We ran r2SCAN meta-GGA on an O atom (bonded to 1 In, 1 Ga and 2 Zn; to 1 In, 1 Ga and 1 Zn without the defect; 3.78 Å from the defect) at an O vacancy (charge +2; the missing O was bonded to 1 Ga and 2 Zn; nearest metals Zn at 1.9 Å, Ga at 2.1 Å, Zn at 2.6 Å, Zn at 2.8 Å and Zn at 3.3 Å) in InGaZnO4 in the amorphous state (remark: such values missed their lab check; a learned potential made the glass) and found that its C_Q(¹⁷O) is 3.84 MHz and its asymmetry ηQ of the quadrupole coupling tensor is 0.35.
When the conversion of adsorbed CH3CH(CH2)NCHCNC(CH2)CH2 and adsorbed oxygen into adsorbed CH3CH(CH)NCHCNC(CH2)CH2 and adsorbed OH on Ni(111) is calculated with harmonic transition-state theory on RPBE//rev-vdW-DF2, the log10(kf/s⁻¹) at 200 °C, per site at unit coverages is 1.7, the log10(kf/s⁻¹) at 300 °C, per site at unit coverages is 3.7, the log10(kf/s⁻¹) at 400 °C, per site at unit coverages is 5.2 and the log10(k_rev/s⁻¹) at 300 °C, per site at unit coverages is 3.9.
We ran harmonic transition-state theory on optB88-vdW//rev-vdW-DF2 on the reaction Hf(N(CH3)2)2(NH)* → Hf(N(CH3)2)2N* + H* on Hf/N-terminated HfN(100) (remark: the same calculation in rev-vdW-DF2 missed its lab check on barriers; the program warned about an electronic state) and found that its decadic logarithm of the forward rate coefficient in s⁻¹ at 200 °C is -0.2, its decadic logarithm of the forward rate coefficient in s⁻¹ at 300 °C is 2.0, its decadic logarithm of the forward rate coefficient in s⁻¹ at 400 °C is 3.6 and its log10(k_rev/s⁻¹) at 300 °C, per site at unit coverages is -0.3.
When an N atom (in C10H31N5Ta; bonded to 2 C and Ta; one of 4 alike) of reacted Ta(NMe2)5 (turned into C10H31N5Ta (with H from the slab, on O)) on (101) face of alpha-cristobalite SiO2 carrying 4.9 hydroxyls per square nanometre as single silanols (coverage = 0.61/nm2) is calculated with r2SCAN ΔSCF on r2SCAN+rVV10 geometries (remark: its lab check passed, but had no case like this; other products may be lower), the N 1s binding energy (referenced to the vacuum level of the adsorbate-free surface, calibrated to one measured line) is 403.20 eV.